| compound | symmetry | system | functional | result |
|---|---|---|---|---|
| Ti3MoC3 | Cmcm | - | DFT-r2SCAN | ρ_calc 5.81 g cm⁻³; energy above the lowest-energy combination of other phases 79 meV atom⁻¹; E_coh 6.83 eV atom⁻¹; D(EF) 0.28 per eV per atom |
| Na2TaNbO4 | Pmma | - | DFT-r2SCAN | atomic volume 10.8 Å³/atom |
| BiAl2S4 | P4/nnc | - | DFT-r2SCAN | modulus of rigidity 21 GPa; modulus of elasticity in tension 50 GPa |
| TlBi3Te2I6 | Pc | - | r²SCAN+rVV10 | bulk elastic modulus 16 GPa |
| Mg3CdS4 | R-3m | - | r²SCAN+rVV10 | ρ_calc 3.60 g cm⁻³; energy above the lowest-energy combination of other phases 24 meV atom⁻¹; E_coh 3.83 eV atom⁻¹ |
| ZnBe15O16 | P3m1 | - | DFT-r2SCAN | magnetic moment 0.00 μ_B/atom |
| Cs2NaPt3RhTe6 | R-3m | (0001) surface | r²SCAN+rVV10 | ionisation energy 2.80 eV |
| CaTeO3 (calcium tellurite) | Pnma | - | G0W0 from r²SCAN (with r²SCAN's spin-orbit coupling added) | theoretical G0W0+SOC direct band gap 5.67 eV; theoretical energy of the minimum direct gap above Eg in G₀W₀ with SO coupling 0.09 eV |
| TiPdAu3 | Cm | - | DFT (LDA) | atomic volume 15.5 Å³/atom |
| MgHfAgB3 | R-3m | - | DFT-r2SCAN | modulus of rigidity 103 GPa; modulus of elasticity in tension 249 GPa |
| LiAlSi7As2 | C2/m | - | DFT-HSE06 | theoretical E_gap 1.16 eV |
| (10-10)-oriented O1-lithium titanium disulfide surface | - | - | DFT-r2SCAN | E_surf 0.70 J/m2 |